Calculations on trigonal Sc2PdAl6 (P-3m1, No. 164) (same cell size and shape as Y2PdAl6) with HISS yield a DOS within ~0.2 eV of EF of 0.392 states/eV per atom.